First-principles data

Crystal; Space group; System; measured; Functional; Remark; EA [eV]
zinc sulfide (ZnS); P42/mnm, tetragonal; (001) face, 7.6 Å thick film; ZnS (cubic, F-43m): electron affinity = 3.9 eV (298 K); DFT-PBE; -; 3.53
sodium selenate (Na2SeO4); Fddd, orthorhombic; (010) face, 12.9 Å thick film; -; DFT-PBE; -; 3.91
PbSnSe2; R-3m, rhombohedral; (11-20) face, 8.5 Å thick film; -; revTPSS; -; 3.68
ordered Hf0.75Zr0.25S0.5SeTe0.5; -; 2D slab; -; optB88-vdW; -; 5.05
calcium oxide (CaO); -; (110) face, 8.6 Å thick film; CaO (Fm-3m): electron affinity = 1 eV; HSE06@PBE; -; 1.36
YScInN3; P3m1, trigonal; (11-20) face, 10.1 Å thick film; -; DFT-PBE; -; 2.69
LuAP (LuAlO3); R3c, rhombohedral; (11-20) face, 10.5 Å thick film; -; DFT-PBE; -; 2.58
WSSe; P3m1, trigonal; 2D slab, 1 monolayer; -; PBE+D3(BJ); doubtful; 3.94
gallium(II) sulfide (GaS); -; 2D slab; -; DFT-PBEsol; -; 3.91
Pb3SSeTe; Imm2, orthorhombic; (010) face, 6.3 Å thick film; -; DFT-PBE; -; 3.22
α-cesium perrhenate; I41/amd, tetragonal; (001) face, 7.3 Å thick film; -; HSE06@PBE; -; 2.44
gallium phosphide (GaP); -; (110) face, 11.5 Å thick film; electron affinity = 3.45 eV (single crystal, (110) face, cleaved surface, approximate preliminary value, photoemission); HSE06@PBE; -; 3.97
KTiSe2; R3m, rhombohedral; (11-20) face, 7.5 Å thick film; -; DFT-PBEsol; -; 2.31
α-cristobalite silica; P41212, tetragonal; (100) face, 7.4 Å thick film; SiO2 (phase not stated): electron affinity = 0.9 eV; MS2; -; 1.97
β-TaNO; -; (001) face, 10.3 Å thick film; -; DFT (LDA); -; 5.45
silicon (Si); -; (001) face, H-terminated 4.1 Å slab; -; r2SCAN+rVV10; -; 3.36